| formula | space group | case | functional | remark | E$_{vac}$ − E$_{F}$ [eV] | observed |
|---|---|---|---|---|---|---|
| hexagonal diamond tin(0001) | P6$_{3}$/mmc, #194 | 11.4 Å layer with hydrogen surface passivation | DFT (PBEsol) | - | 4.42 | - |
| CoAg(10$\bar{1}$0) | R$\bar{3}$m, #166 | 5.5 Å thick film | DFT (r2SCAN) | - | 4.31 | - |
| Ru$_{2}$Al$_{3}$ | - | (001) slab, thickness ≈ 14 Å | DFT (PBEsol) | - | 3.33 | - |
| Ru | Fm-3m | (111) surface, 10.9 Å film | DFT (PBEsol) | - | 5.09 | Ru (hcp, P63/mmc): work function 4.71 eV (298 K) |
| Mg₂AgCuAs₂(001) | P4̄m2, no. 115 | 6.6 Å film | DFT (PBE) | - | 3.58 | - |
| PdNb$_{2}$S$_{6}$ | C2/m, #12 | isolated sheet, 2-layer slab | DFT-LDA | - | 5.82 | - |
| InCrFe$_{2}$O$_{4}$Cl$_{4}$ | - | isolated sheet | RPBE | not the ground state; doubtful | 5.88 | - |
| VMoC$_{2}$(10$\bar{1}$0) | R$\bar{3}$m, #166 | 4.3 Å thick film | DFT (PBEsol) | - | 4.50 | - |
| LuOs$_{2}$Si$_{2}$(100) | I4/mmm, #139 | 8.2 Å thick film | DFT (PBEsol) | - | 4.68 | - |
| TiAu$_{4}$(110) | I4/m, #87 | 13.6 Å thick film | DFT (r2SCAN) | - | 5.01 | - |
| RuB2 | Pmmn | (100) surface, 4.3 Å film | DFT (r2SCAN) | - | 4.91 | - |
| Rh$_{3}$Ni$_{2}$(100) | C2/m, #12 | 7.5 Å thick film | DFT (PBE) | - | 4.80 | - |
| VWGe2Si2 | Cmmm | (010) surface, 16.1 Å film | WC | - | 4.42 | - |
| CoCu(11$\bar{2}$0) | P$\bar{6}$m2, #187 | 4.9 Å thick film | DFT (r2SCAN) | - | 4.44 | - |
| 1T-titanium diselenide | - | isolated sheet, 2-layer slab | DFT (PBEsol) | - | 5.41 | - |
| iron platinum | - | (110) slab, about 8 Å thick, with nickel in place of the outermost iron | DFT (PBEsol) | - | 5.17 | - |
| HfSSe | - | I$_{\mathrm{S}}$ center in a sheet, with 25% iodine | DFT (PBE) | doubtful | 4.46 | - |
| FeB-type manganese monoboride(001) | - | 8.2 Å thick film | DFT (PBE) | - | 4.78 | - |
| LaNi$_{2}$SnSi(100) | I4mm, #107 | 4.3 Å thick film | DFT (PBE) | - | 3.66 | - |
| SnHfGe$_{2}$(11$\bar{2}$0) | R3m, #160 | 8.7 Å thick film | DFT (PBE) | doubtful: the cells may differ in a second way, such as a distortion that only some of them made, so their differences needn't come from the stated change | 4.54 | - |
| MoNiSi | F-43m | (110) surface, 5.9 Å film | DFT (PBEsol) | - | 4.81 | - |
| Hf2TiC3 | P-3m1 | (10-10) surface, 8.3 Å film | DFT (r2SCAN) | - | 3.69 | - |
| γ-TiCu(100) | - | 6.2 Å thick film | DFT (r2SCAN) | - | 3.56 | - |
| rutile vanadium dioxide(100) | P4$_{2}$/mnm, #136 | 11.5 Å thick film | DFT (PBE) | - | 5.82 | VO2 (P21/c): work function 4.81 eV |
| Pt$_{4}$GeSi(010) | C2/m, #12 | 4.0 Å thick film | DFT (r2SCAN) | - | 5.34 | - |
| CaZrSi$_{2}$(010) | Amm2, #38 | 6.1 Å thick film | DFT (PBE) | - | 3.70 | - |
| SnGe(100) | C2/m, #12 | 10.7 Å thick film | DFT (PBE) | - | 4.18 | - |
| TiW6 | C2/m | (110) surface, 8.6 Å film | DFT (PBEsol) | - | 4.61 | - |
| MgCuSe$_{2}$(100) | Pmn2$_{1}$, #31 | 8.0 Å thick film | DFT-LDA | - | 6.01 | - |
| WRuO$_{4}$(010) | Cmmm, #65 | 3.4 Å thick film | DFT (PBEsol) | - | 5.84 | - |
| MnOF | Pnma, #62 | isolated sheet, number of layers: 1 | r2SCAN+rVV10 | - | 7.07 | - |
| RuNi(10$\bar{1}$0) | R$\bar{3}$m, #166 | 4.5 Å thick film | DFT (PBE) | - | 4.74 | - |